Relaxed structures from a DFT study of the etch step *Al + *OH + HF(g) + HF(g) → *Al-F + HF(g) + H2O(g) (HF turning OH into H2O, with a second HF as the proton's relay) on hydroxylated α-Al2O3(0001), with 15.3 bridging OH per nm²

They can include metastable forms and reference structures, such as a clean host or a free molecule. Learned potentials proposed many of the starting structures, and made any amorphous part.

A slab (Al49F2H23O84), relaxed in r2SCAN+rVV10 with the first 35 atoms held:
158
Lattice="12.5758 0 0 -6.2879 10.891 0 0 0 22.5" pbc="T T F"
Al 0.001 0 6
Al 8.085 1.556 6
Al 3.594 3.112 6
Al -0.897 4.668 6
Al 7.187 6.224 6
Al 2.696 7.78 6
Al -1.796 9.335 6
O 11.002 0.59 6.137
O 1.299 1.069 6.137
O 3.871 1.453 6.137
O 6.511 2.146 6.137
O 9.383 2.625 6.137
O -0.621 3.009 6.137
O 2.019 3.702 6.137
O 4.892 4.181 6.137
O 7.464 4.565 6.137
O -2.472 5.258 6.137
O 0.401 5.737 6.137
O 2.972 6.121 6.137
O 5.612 6.814 6.137
O -4.091 7.293 6.137
O -1.519 7.677 6.137
O 1.121 8.369 6.137
O 3.994 8.848 6.137
O 6.565 9.233 6.137
O -3.37 9.925 6.137
O -0.498 10.404 6.137
O 2.074 10.789 6.137
Al 5.391 1.038 7.002
Al 0.899 2.594 7.002
Al 8.984 4.149 7.002
Al 4.492 5.705 7.002
Al 0.001 7.261 7.002
Al -4.491 8.817 7.002
Al 3.594 10.373 7.002
Al 2.698 0.519 7.28
Al 10.778 2.076 7.278
Al 6.288 3.631 7.281
Al 1.798 5.187 7.282
Al -2.694 6.743 7.281
Al 5.39 8.297 7.28
Al 0.899 9.854 7.282
O 4.275 0.065 8.281
O 6.789 0.558 8.277
O 9.599 0.933 8.282
O -0.217 1.622 8.278
O 2.297 2.114 8.278
O 5.105 2.488 8.28
O 7.867 3.178 8.279
O 10.383 3.671 8.278
O 0.613 4.043 8.279
O 3.377 4.733 8.28
O 5.89 5.227 8.278
O 8.699 5.601 8.279
O -1.114 6.289 8.28
O 1.4 6.782 8.279
O 4.208 7.157 8.279
O 6.971 7.844 8.279
O -3.091 8.338 8.278
O -0.283 8.712 8.279
O 2.48 9.401 8.282
O 4.992 9.896 8.278
O -4.773 10.268 8.275
Al 0.005 0 9.132
Al 8.08 1.554 9.151
Al 3.596 3.11 9.156
Al -0.898 4.67 9.151
Al 7.185 6.223 9.153
Al 2.697 7.777 9.154
Al -1.793 9.334 9.155
Al 5.384 1.037 9.617
Al 0.903 2.594 9.604
Al 8.976 4.159 9.607
Al 4.489 5.702 9.613
Al -0.001 7.262 9.615
Al -4.486 8.812 9.61
Al 3.591 10.373 9.613
O 8.365 0.123 10.468
O 11.193 0.485 10.475
O 1.109 0.959 10.462
O 3.863 1.675 10.469
O 6.696 2.03 10.469
O 9.189 2.523 10.455
O -0.621 3.224 10.465
O 2.203 3.591 10.463
O 4.705 4.072 10.467
O 7.46 4.788 10.464
O -2.285 5.145 10.466
O 0.216 5.628 10.467
O 2.973 6.345 10.465
O 5.795 6.7 10.468
O 8.299 7.184 10.465
O -1.519 7.899 10.465
O 1.307 8.258 10.469
O 3.811 8.746 10.469
O 6.56 9.445 10.451
O -3.187 9.812 10.467
O -0.68 10.298 10.466
Al 10.753 2.092 11.344
Al 2.702 0.511 11.411
Al 6.288 3.626 11.393
Al 1.804 5.184 11.39
Al -2.692 6.741 11.394
Al 5.387 8.287 11.394
Al 0.902 9.853 11.395
Al 8.069 1.573 11.729
Al 3.571 3.124 11.732
Al -0.913 4.693 11.727
Al 7.165 6.242 11.725
Al 2.671 7.799 11.727
Al -1.816 9.357 11.727
Al 6.294 10.861 11.678
H 0.451 2.178 12.548
O 6.951 0.445 12.616
O 9.637 1.122 12.568
O -0.33 1.573 12.59
O 2.41 2.01 12.583
O 5.113 2.65 12.566
O 7.665 3.098 12.623
O -2.037 3.548 12.585
H 8.408 3.724 12.641
O 0.626 4.202 12.565
O 3.171 4.649 12.627
O 6.035 5.112 12.605
O 8.705 5.765 12.571
O -1.322 6.206 12.631
O 1.546 6.663 12.606
O 4.214 7.333 12.573
O 6.761 7.767 12.622
O -2.948 8.224 12.599
O -0.275 8.88 12.57
O 2.275 9.32 12.629
O 5.152 9.803 12.613
O -4.771 10.442 12.574
O -2.219 10.876 12.623
H 4.809 0.613 12.663
H 3.928 5.258 12.656
H -0.574 6.827 12.663
H 7.512 8.384 12.659
H 3.031 9.93 12.659
H 6.399 4.838 13.45
H 1.918 6.387 13.447
H 7.322 0.165 13.456
H 9.772 1.342 13.494
H 2.596 1.771 13.495
H 5.28 2.862 13.484
H -1.818 3.35 13.499
H 0.79 4.424 13.482
H 8.868 6.021 13.478
H 4.382 7.575 13.483
H -2.6 7.974 13.458
H -0.115 9.127 13.481
H 5.533 9.527 13.451
H -4.666 10.706 13.495
H -0.672 1.57 13.693
F 11.601 1.626 14.824
F 1.29 0.811 15.159
H 0.374 1.141 15.156

A slab (Al49F2H23O84), relaxed in r2SCAN+rVV10 with the first 35 atoms held:
158
Lattice="12.5758 0 0 -6.2879 10.891 0 0 0 22.5" pbc="T T F"
Al 0.001 0 6
Al 8.085 1.556 6
Al 3.594 3.112 6
Al -0.897 4.668 6
Al 7.187 6.224 6
Al 2.696 7.78 6
Al -1.796 9.335 6
O 11.002 0.59 6.137
O 1.299 1.069 6.137
O 3.871 1.453 6.137
O 6.511 2.146 6.137
O 9.383 2.625 6.137
O -0.621 3.009 6.137
O 2.019 3.702 6.137
O 4.892 4.181 6.137
O 7.464 4.565 6.137
O -2.472 5.258 6.137
O 0.401 5.737 6.137
O 2.972 6.121 6.137
O 5.612 6.814 6.137
O -4.091 7.293 6.137
O -1.519 7.677 6.137
O 1.121 8.369 6.137
O 3.994 8.848 6.137
O 6.565 9.233 6.137
O -3.37 9.925 6.137
O -0.498 10.404 6.137
O 2.074 10.789 6.137
Al 5.391 1.038 7.002
Al 0.899 2.594 7.002
Al 8.984 4.149 7.002
Al 4.492 5.705 7.002
Al 0.001 7.261 7.002
Al -4.491 8.817 7.002
Al 3.594 10.373 7.002
Al 2.695 0.52 7.282
Al 10.781 2.075 7.28
Al 6.288 3.629 7.281
Al 1.798 5.186 7.282
Al -2.691 6.742 7.28
Al 5.389 8.3 7.278
Al 0.898 9.855 7.28
O 4.276 0.065 8.279
O 6.788 0.56 8.276
O 9.595 0.934 8.277
O -0.215 1.622 8.278
O 2.298 2.114 8.279
O 5.106 2.49 8.28
O 7.869 3.179 8.281
O 10.382 3.671 8.278
O 0.617 4.044 8.279
O 3.38 4.733 8.283
O 5.891 5.23 8.282
O 8.701 5.602 8.28
O -1.113 6.288 8.281
O 1.4 6.781 8.277
O 4.211 7.156 8.283
O 6.971 7.843 8.279
O -3.093 8.335 8.279
O -0.284 8.71 8.278
O 2.476 9.401 8.276
O 4.992 9.895 8.275
O -4.777 10.266 8.278
Al 7.192 6.224 9.136
Al 2.69 7.779 9.149
Al 0 0.002 9.154
Al 8.081 1.555 9.152
Al 3.594 3.109 9.158
Al -0.892 4.665 9.153
Al -1.794 9.335 9.151
Al 5.384 1.037 9.615
Al 0.899 2.59 9.617
Al 8.989 4.144 9.61
Al 4.489 5.704 9.615
Al -0.002 7.259 9.614
Al -4.488 8.822 9.605
Al 3.586 10.385 9.604
O 3.792 8.745 10.444
O 8.358 0.121 10.46
O 11.189 0.477 10.459
O 1.112 0.955 10.465
O 3.868 1.677 10.468
O 6.694 2.033 10.467
O 9.198 2.518 10.466
O -0.621 3.232 10.463
O 2.206 3.59 10.469
O 4.71 4.079 10.473
O 7.46 4.782 10.457
O -2.286 5.145 10.467
O 0.218 5.631 10.468
O 2.976 6.346 10.469
O 5.806 6.712 10.487
O 8.293 7.188 10.479
O -1.522 7.898 10.464
O 1.304 8.252 10.468
O 6.559 9.439 10.456
O -3.183 9.813 10.46
O -0.681 10.296 10.462
Al 5.35 8.324 11.332
Al 2.695 0.513 11.41
Al 10.786 2.069 11.389
Al 6.285 3.618 11.394
Al 1.802 5.184 11.396
Al -2.678 6.74 11.392
Al 0.9 9.847 11.39
Al -0.011 0.019 11.735
Al 8.064 1.571 11.723
Al 3.568 3.125 11.735
Al -0.915 4.685 11.726
Al 7.189 6.196 11.689
Al 2.679 7.794 11.728
Al -1.815 9.36 11.72
O -4.762 10.425 12.548
O 6.936 0.441 12.605
O 9.604 1.097 12.566
O -0.428 1.538 12.625
O 2.434 1.999 12.602
O 5.117 2.665 12.571
O 7.662 3.097 12.623
O -2.046 3.555 12.609
H 8.426 3.698 12.646
O 0.624 4.215 12.57
O 3.173 4.652 12.63
O 6.055 5.134 12.621
O 8.717 5.764 12.56
O -1.322 6.21 12.626
O 1.561 6.668 12.616
O 4.249 7.35 12.569
O 6.876 7.794 12.636
O -2.966 8.234 12.589
H 7.649 8.411 12.576
O -0.28 8.873 12.567
O 2.277 9.32 12.617
O 5.141 9.766 12.561
H 3.023 9.944 12.633
O -2.214 10.874 12.622
H 4.824 0.599 12.655
H 0.335 2.139 12.665
H 3.927 5.264 12.663
H -0.575 6.831 12.663
H 7.308 0.166 13.446
H -1.661 3.27 13.441
H 9.771 1.342 13.476
H 2.726 1.706 13.468
H 5.279 2.877 13.49
H 0.796 4.445 13.483
H 6.43 4.834 13.453
H 8.915 5.95 13.477
H 1.934 6.391 13.456
H 4.382 7.617 13.484
H -2.659 8.015 13.472
H -0.121 9.119 13.478
H 5.309 9.551 13.487
H -4.622 10.451 13.503
H 6.467 7.909 13.654
F 5.95 8.242 14.745
H 6.987 9.175 15.15
F -4.849 9.803 15.246

A slab (Al49F2H23O84), relaxed in r2SCAN+rVV10 with the first 35 atoms held:
158
Lattice="12.5758 0 0 -6.2879 10.891 0 0 0 22.5" pbc="T T F"
Al 0.001 0 6
Al 8.085 1.556 6
Al 3.594 3.112 6
Al -0.897 4.668 6
Al 7.187 6.224 6
Al 2.696 7.78 6
Al -1.796 9.335 6
O 11.002 0.59 6.137
O 1.299 1.069 6.137
O 3.871 1.453 6.137
O 6.511 2.146 6.137
O 9.383 2.625 6.137
O -0.621 3.009 6.137
O 2.019 3.702 6.137
O 4.892 4.181 6.137
O 7.464 4.565 6.137
O -2.472 5.258 6.137
O 0.401 5.737 6.137
O 2.972 6.121 6.137
O 5.612 6.814 6.137
O -4.091 7.293 6.137
O -1.519 7.677 6.137
O 1.121 8.369 6.137
O 3.994 8.848 6.137
O 6.565 9.233 6.137
O -3.37 9.925 6.137
O -0.498 10.404 6.137
O 2.074 10.789 6.137
Al 5.391 1.038 7.002
Al 0.899 2.594 7.002
Al 8.984 4.149 7.002
Al 4.492 5.705 7.002
Al 0.001 7.261 7.002
Al -4.491 8.817 7.002
Al 3.594 10.373 7.002
Al 2.695 0.521 7.281
Al 10.78 2.075 7.279
Al 6.287 3.63 7.281
Al 1.799 5.186 7.281
Al -2.695 6.743 7.28
Al 5.39 8.298 7.281
Al 0.899 9.855 7.281
O 4.272 0.065 8.283
O 6.788 0.56 8.277
O 9.597 0.933 8.276
O -0.216 1.622 8.277
O 2.298 2.115 8.276
O 5.106 2.489 8.28
O 7.869 3.178 8.281
O 10.382 3.672 8.275
O 0.616 4.045 8.276
O 3.378 4.733 8.281
O 5.891 5.225 8.278
O 8.699 5.603 8.281
O -1.116 6.29 8.285
O 1.398 6.782 8.278
O 4.209 7.156 8.278
O 6.972 7.844 8.281
O -3.09 8.339 8.282
O -0.286 8.71 8.282
O 2.478 9.4 8.279
O 4.993 9.894 8.275
O -4.772 10.266 8.281
Al 0 0.001 9.148
Al -0.893 4.662 9.147
Al 8.085 1.553 9.152
Al 3.594 3.111 9.158
Al 7.183 6.221 9.151
Al 2.698 7.777 9.15
Al -1.796 9.339 9.15
Al 5.387 1.045 9.615
Al 0.9 2.591 9.612
Al 8.976 4.144 9.607
Al 4.489 5.703 9.615
Al 0.001 7.262 9.61
Al -4.496 8.825 9.611
Al 3.592 10.373 9.608
O 8.363 0.124 10.458
O 11.185 0.478 10.458
O 1.112 0.958 10.457
O 3.866 1.676 10.464
O 6.697 2.039 10.468
O 9.199 2.52 10.463
O -0.624 3.232 10.458
O 2.205 3.59 10.463
O 4.707 4.076 10.471
O 7.469 4.797 10.468
O -2.288 5.139 10.462
O 0.212 5.63 10.465
O 2.969 6.344 10.461
O 5.8 6.702 10.465
O 8.307 7.202 10.474
O -1.526 7.901 10.482
O 1.304 8.259 10.464
O 3.804 8.742 10.46
O 6.559 9.452 10.461
O -3.188 9.801 10.493
O -0.677 10.299 10.458
Al -2.694 6.72 11.338
Al 2.691 0.521 11.405
Al 10.783 2.07 11.386
Al 6.29 3.636 11.398
Al 1.802 5.18 11.386
Al 5.379 8.295 11.386
Al 0.916 9.861 11.386
Al 12.552 0.015 11.712
Al 8.066 1.583 11.724
Al 3.569 3.123 11.737
Al -0.915 4.676 11.72
Al 7.168 6.255 11.727
Al 2.669 7.798 11.722
Al -1.786 9.38 11.72
O 6.944 0.45 12.604
O 9.608 1.104 12.562
O -0.422 1.539 12.614
O 2.431 1.998 12.594
H 0.339 2.144 12.64
O 5.118 2.66 12.567
O 7.668 3.105 12.627
O -2.047 3.561 12.606
O 0.623 4.212 12.56
O 3.165 4.653 12.626
O 6.049 5.122 12.611
O 8.726 5.817 12.568
O -1.299 6.228 12.606
O 1.534 6.669 12.598
H -0.497 6.784 12.592
O 4.207 7.317 12.562
O 6.746 7.772 12.624
O -0.251 8.892 12.562
O 2.282 9.324 12.621
O 5.127 9.782 12.596
H 3.044 9.928 12.644
O -4.781 10.431 12.582
O -2.217 10.881 12.615
H 4.799 0.631 12.671
H 8.428 3.71 12.657
H 3.917 5.268 12.654
H 7.429 8.457 12.67
O -2.822 8.239 12.775
H -2.177 7.707 13.274
H 7.321 0.176 13.443
H -1.674 3.28 13.445
H 1.894 6.392 13.444
H 9.788 1.327 13.474
H 2.667 1.729 13.49
H 5.273 2.861 13.49
H 0.816 4.396 13.479
H 6.413 4.843 13.454
H 8.866 6.095 13.473
H 4.389 7.553 13.471
H -0.091 9.149 13.47
H 5.486 9.53 13.45
H -4.696 10.807 13.465
H -3.365 8.824 13.909
F -3.617 9.101 14.865
F 2.381 0.622 15.135
H -3.678 10.578 15.088

A slab (Al49FH20O83), relaxed in r2SCAN+rVV10 with the first 35 atoms held:
153
Lattice="12.5758 0 0 -6.2879 10.891 0 0 0 22.5" pbc="T T F"
Al 0.001 0 6
Al 8.085 1.556 6
Al 3.594 3.112 6
Al -0.897 4.668 6
Al 7.187 6.224 6
Al 2.696 7.78 6
Al -1.796 9.335 6
O 11.002 0.59 6.137
O 1.299 1.069 6.137
O 3.871 1.453 6.137
O 6.511 2.146 6.137
O 9.383 2.625 6.137
O -0.621 3.009 6.137
O 2.019 3.702 6.137
O 4.892 4.181 6.137
O 7.464 4.565 6.137
O -2.472 5.258 6.137
O 0.401 5.737 6.137
O 2.972 6.121 6.137
O 5.612 6.814 6.137
O -4.091 7.293 6.137
O -1.519 7.677 6.137
O 1.121 8.369 6.137
O 3.994 8.848 6.137
O 6.565 9.233 6.137
O -3.37 9.925 6.137
O -0.498 10.404 6.137
O 2.074 10.789 6.137
Al 5.391 1.038 7.002
Al 0.899 2.594 7.002
Al 8.984 4.149 7.002
Al 4.492 5.705 7.002
Al 0.001 7.261 7.002
Al -4.491 8.817 7.002
Al 3.594 10.373 7.002
Al 2.696 0.519 7.281
Al 10.78 2.076 7.28
Al 6.289 3.631 7.281
Al 1.797 5.187 7.281
Al -2.694 6.742 7.281
Al 5.39 8.298 7.28
Al 0.899 9.854 7.281
O 4.274 0.065 8.28
O 6.788 0.559 8.278
O 9.596 0.934 8.278
O -0.216 1.623 8.278
O 2.297 2.116 8.279
O 5.105 2.488 8.279
O 7.869 3.177 8.281
O 10.383 3.67 8.28
O 0.615 4.045 8.28
O 3.376 4.734 8.282
O 5.891 5.225 8.276
O 8.701 5.599 8.278
O -1.114 6.288 8.281
O 1.401 6.782 8.28
O 4.208 7.156 8.278
O 6.97 7.844 8.28
O -3.092 8.339 8.277
O -0.283 8.712 8.279
O 2.478 9.401 8.28
O 4.992 9.895 8.274
O -4.775 10.268 8.278
Al 0 0.001 9.143
Al 7.188 6.219 9.15
Al 8.083 1.555 9.15
Al 3.595 3.11 9.154
Al -0.896 4.667 9.153
Al 2.697 7.779 9.153
Al -1.795 9.333 9.151
Al 5.385 1.039 9.612
Al 0.899 2.595 9.613
Al 8.982 4.149 9.613
Al 4.488 5.703 9.61
Al -0.001 7.262 9.613
Al -4.493 8.816 9.611
Al 3.589 10.376 9.607
O 8.358 0.122 10.462
O 11.187 0.482 10.458
O 1.112 0.962 10.465
O 3.866 1.676 10.466
O 6.694 2.035 10.466
O 9.198 2.519 10.469
O -0.62 3.231 10.466
O 2.203 3.592 10.471
O 4.705 4.074 10.465
O 7.463 4.788 10.464
O -2.287 5.143 10.47
O 0.217 5.633 10.469
O 2.979 6.35 10.473
O 5.795 6.696 10.461
O 8.301 7.185 10.461
O -1.521 7.899 10.463
O 1.307 8.259 10.469
O 3.81 8.75 10.462
O 6.557 9.455 10.46
O -3.189 9.812 10.468
O -0.688 10.299 10.464
Al 2.694 0.515 11.393
Al 10.783 2.069 11.383
Al 6.289 3.631 11.389
Al 1.802 5.192 11.394
Al -2.693 6.74 11.388
Al 5.396 8.283 11.37
Al 0.892 9.854 11.383
Al 12.559 0.011 11.706
Al 8.062 1.577 11.721
Al 3.568 3.131 11.726
Al -0.917 4.684 11.725
Al 7.167 6.25 11.722
Al 2.679 7.815 11.728
Al -1.823 9.354 11.723
F 5.166 9.779 12.54
O 6.928 0.449 12.603
H 4.818 0.598 12.649
O 9.606 1.075 12.566
O -0.435 1.511 12.63
O 2.439 1.997 12.61
O 5.111 2.657 12.568
O 7.663 3.096 12.629
O -2.04 3.543 12.61
O 0.625 4.215 12.573
O 3.175 4.656 12.631
O 6.033 5.117 12.6
O 8.703 5.768 12.571
O -1.321 6.205 12.63
O 1.561 6.676 12.617
O 4.224 7.393 12.588
O 6.749 7.775 12.601
O -2.942 8.219 12.61
O -0.279 8.878 12.565
O 2.264 9.338 12.625
H 2.976 9.997 12.644
O -4.78 10.424 12.557
O -2.223 10.875 12.629
H 0.327 2.113 12.67
H 8.411 3.716 12.654
H 3.937 5.258 12.661
H -0.569 6.821 12.652
H 7.478 8.414 12.66
H 7.302 0.17 13.441
H 2.822 1.706 13.441
H -1.65 3.265 13.442
H 6.405 4.849 13.444
H 1.965 6.394 13.441
H -2.547 7.937 13.438
H 9.776 1.342 13.469
H 5.281 2.906 13.476
H 0.788 4.478 13.478
H 8.866 6.038 13.475
H 4.427 7.74 13.458
H -0.105 9.124 13.472
H -4.652 10.634 13.481

A slab (Al49FH20O83), relaxed in r2SCAN+rVV10 with the first 35 atoms held:
153
Lattice="12.5758 0 0 -6.2879 10.891 0 0 0 22.5" pbc="T T F"
Al 0.001 0 6
Al 8.085 1.556 6
Al 3.594 3.112 6
Al -0.897 4.668 6
Al 7.187 6.224 6
Al 2.696 7.78 6
Al -1.796 9.335 6
O 11.002 0.59 6.137
O 1.299 1.069 6.137
O 3.871 1.453 6.137
O 6.511 2.146 6.137
O 9.383 2.625 6.137
O -0.621 3.009 6.137
O 2.019 3.702 6.137
O 4.892 4.181 6.137
O 7.464 4.565 6.137
O -2.472 5.258 6.137
O 0.401 5.737 6.137
O 2.972 6.121 6.137
O 5.612 6.814 6.137
O -4.091 7.293 6.137
O -1.519 7.677 6.137
O 1.121 8.369 6.137
O 3.994 8.848 6.137
O 6.565 9.233 6.137
O -3.37 9.925 6.137
O -0.498 10.404 6.137
O 2.074 10.789 6.137
Al 5.391 1.038 7.002
Al 0.899 2.594 7.002
Al 8.984 4.149 7.002
Al 4.492 5.705 7.002
Al 0.001 7.261 7.002
Al -4.491 8.817 7.002
Al 3.594 10.373 7.002
Al 2.695 0.52 7.279
Al 10.78 2.075 7.28
Al 6.289 3.631 7.281
Al 1.798 5.187 7.281
Al -2.694 6.742 7.281
Al 5.39 8.298 7.28
Al 0.899 9.854 7.281
O 4.275 0.065 8.28
O 6.789 0.559 8.278
O 9.598 0.932 8.278
O -0.217 1.622 8.278
O 2.297 2.117 8.278
O 5.107 2.489 8.278
O 7.869 3.176 8.28
O 10.382 3.671 8.278
O 0.614 4.046 8.278
O 3.377 4.734 8.281
O 5.89 5.227 8.279
O 8.699 5.599 8.279
O -1.115 6.29 8.281
O 1.399 6.783 8.279
O 4.209 7.157 8.28
O 6.97 7.844 8.28
O -3.093 8.339 8.278
O -0.283 8.712 8.279
O 2.48 9.4 8.282
O 4.992 9.893 8.276
O -4.776 10.267 8.275
Al -1.796 9.334 9.149
Al -6.287 10.889 9.142
Al 8.087 1.554 9.151
Al 3.596 3.113 9.153
Al -0.897 4.668 9.152
Al 7.187 6.221 9.151
Al 2.697 7.777 9.154
Al 5.39 1.038 9.609
Al 0.896 2.598 9.61
Al 8.98 4.148 9.612
Al 4.49 5.706 9.614
Al -0.003 7.263 9.613
Al -4.496 8.813 9.608
Al 3.59 10.372 9.612
O 8.36 0.119 10.464
O 11.187 0.477 10.464
O 1.113 0.961 10.455
O 3.87 1.679 10.456
O 6.695 2.031 10.467
O 9.198 2.519 10.467
O -0.622 3.235 10.462
O 2.202 3.592 10.469
O 4.703 4.075 10.469
O 7.459 4.783 10.463
O -2.289 5.145 10.467
O 0.213 5.635 10.468
O 2.973 6.347 10.467
O 5.797 6.701 10.472
O 8.296 7.183 10.462
O -1.526 7.903 10.464
O 1.306 8.258 10.47
O 3.813 8.747 10.473
O 6.566 9.454 10.462
O -3.198 9.816 10.467
O -0.688 10.299 10.464
Al 2.701 0.53 11.366
Al 10.785 2.075 11.386
Al 6.285 3.622 11.388
Al 1.798 5.189 11.391
Al -2.698 6.741 11.386
Al 5.403 8.299 11.396
Al 0.896 9.852 11.39
Al -0.016 0.027 11.703
Al 8.065 1.573 11.723
Al 3.563 3.126 11.733
Al -0.921 4.693 11.725
Al 7.161 6.23 11.722
Al 2.68 7.804 11.726
Al -1.825 9.359 11.719
F -4.779 10.502 12.539
O 6.936 0.442 12.608
O 9.61 1.093 12.566
O -0.412 1.538 12.614
O 2.419 1.984 12.578
H 0.348 2.144 12.644
O 5.107 2.644 12.565
O 7.66 3.092 12.629
O -2.039 3.552 12.613
H 8.411 3.709 12.649
O 0.619 4.221 12.571
O 3.167 4.65 12.634
O 6.034 5.102 12.609
O 8.706 5.759 12.562
O -1.331 6.217 12.626
O 1.554 6.672 12.611
O 4.224 7.335 12.576
O 6.78 7.755 12.632
O -2.979 8.238 12.59
O -0.289 8.88 12.57
O 2.271 9.323 12.631
O 5.195 9.781 12.623
O -2.248 10.873 12.611
H 4.78 0.611 12.652
H 3.927 5.256 12.657
H -0.583 6.837 12.655
H 7.572 8.316 12.664
H 3.013 9.951 12.653
H 7.322 0.16 13.441
H 2.693 1.642 13.431
H -1.634 3.262 13.434
H 6.42 4.819 13.441
H 1.944 6.388 13.441
H 9.779 1.348 13.472
H 5.273 2.878 13.477
H 0.787 4.474 13.477
H 8.886 5.989 13.473
H 4.384 7.602 13.48
H -2.638 7.99 13.452
H -0.124 9.136 13.477
H 5.603 9.515 13.451

A slab (Al49FH20O83), relaxed in r2SCAN+rVV10 with the first 35 atoms held:
153
Lattice="12.5758 0 0 -6.2879 10.891 0 0 0 22.5" pbc="T T F"
Al 0.001 0 6
Al 8.085 1.556 6
Al 3.594 3.112 6
Al -0.897 4.668 6
Al 7.187 6.224 6
Al 2.696 7.78 6
Al -1.796 9.335 6
O 11.002 0.59 6.137
O 1.299 1.069 6.137
O 3.871 1.453 6.137
O 6.511 2.146 6.137
O 9.383 2.625 6.137
O -0.621 3.009 6.137
O 2.019 3.702 6.137
O 4.892 4.181 6.137
O 7.464 4.565 6.137
O -2.472 5.258 6.137
O 0.401 5.737 6.137
O 2.972 6.121 6.137
O 5.612 6.814 6.137
O -4.091 7.293 6.137
O -1.519 7.677 6.137
O 1.121 8.369 6.137
O 3.994 8.848 6.137
O 6.565 9.233 6.137
O -3.37 9.925 6.137
O -0.498 10.404 6.137
O 2.074 10.789 6.137
Al 5.391 1.038 7.002
Al 0.899 2.594 7.002
Al 8.984 4.149 7.002
Al 4.492 5.705 7.002
Al 0.001 7.261 7.002
Al -4.491 8.817 7.002
Al 3.594 10.373 7.002
Al 2.681 0.517 7.293
Al 10.795 2.064 7.29
Al 6.287 3.624 7.277
Al 1.798 5.181 7.28
Al -2.689 6.743 7.275
Al 5.393 8.316 7.283
Al 0.894 9.857 7.271
O 6.982 7.806 8.239
O 4.276 0.065 8.285
O 6.781 0.559 8.274
O 9.567 0.943 8.259
O -0.222 1.625 8.299
O 2.315 2.137 8.25
O 5.112 2.493 8.283
O 7.87 3.18 8.281
O 10.385 3.674 8.294
O 0.617 4.052 8.285
O 3.385 4.739 8.29
O 5.891 5.225 8.292
O 8.712 5.597 8.287
O -1.115 6.285 8.29
O 1.399 6.776 8.281
O 4.218 7.153 8.297
O -3.088 8.32 8.292
O -0.286 8.707 8.281
O 2.456 9.4 8.261
O 4.981 9.902 8.284
O -4.767 10.257 8.279
Al 8.067 1.558 9.143
Al 7.199 6.224 9.091
Al 2.679 7.78 9.136
Al 3.592 3.105 9.155
Al -0.883 4.665 9.161
Al -1.795 9.336 9.155
Al 0.025 0.001 9.344
Al 3.558 10.404 9.543
Al 5.369 1.033 9.612
Al 0.905 2.582 9.61
Al 9.014 4.124 9.606
Al 4.489 5.694 9.614
Al -0.009 7.261 9.618
Al -4.474 8.822 9.59
O 1.156 1.011 10.414
O 7.464 4.729 10.441
O 3.75 8.762 10.395
O 6.597 9.333 10.364
O 8.344 0.11 10.455
O 11.095 0.459 10.457
O 3.868 1.69 10.468
O 6.693 2.018 10.469
O 9.206 2.507 10.481
O -0.621 3.234 10.496
O 2.21 3.61 10.473
O 4.722 4.082 10.483
O -2.31 5.158 10.507
O 0.214 5.636 10.482
O 3 6.349 10.488
O 5.832 6.717 10.52
O 8.277 7.177 10.518
O -1.523 7.909 10.476
O 1.305 8.237 10.475
O -3.186 9.811 10.476
O -0.671 10.295 10.46
Al 5.329 8.42 11.157
Al 2.589 0.514 11.38
Al 10.842 2.015 11.381
Al 6.277 3.575 11.387
Al 1.809 5.186 11.407
Al -2.686 6.797 11.418
Al 0.909 9.83 11.387
Al 7.218 6.083 11.598
Al 8.083 1.534 11.704
Al 3.553 3.105 11.732
Al -0.923 4.7 11.733
Al 2.721 7.789 11.72
Al -1.795 9.411 11.722
H 4.955 10.504 11.653
O 5.159 9.831 12.423
O 4.381 7.462 12.547
O 4.08 0.034 12.595
O 6.958 0.425 12.604
H 4.809 0.672 12.596
O 9.631 1.099 12.599
O 2.408 1.996 12.617
H 0.416 2.136 12.64
O 5.119 2.67 12.582
O 7.68 3.069 12.627
H 8.526 3.542 12.593
O 10.501 3.58 12.641
O 0.617 4.242 12.583
O 3.186 4.638 12.643
O 6.083 5.151 12.627
O -1.344 6.231 12.636
O 1.621 6.673 12.635
O -2.968 8.323 12.61
O -0.273 8.873 12.57
O 2.296 9.302 12.62
H 3.957 5.226 12.677
O 8.639 6.011 12.67
H -0.604 6.86 12.686
H 3.019 9.947 12.677
O -4.676 10.418 12.729
O -0.383 1.584 12.751
H -4.228 9.565 12.877
H 8.974 5.284 13.196
H 4.427 7.995 13.347
Al 6.306 10.831 13.294
H 2.759 1.619 13.43
H 7.306 0.163 13.458
H 9.712 1.411 13.502
H 5.261 2.888 13.502
H -1.661 3.288 13.459
H 0.796 4.441 13.501
H 6.471 4.867 13.458
H 1.995 6.381 13.47
H -2.7 7.986 13.468
H -0.112 9.128 13.479
F 6.121 10.642 14.939
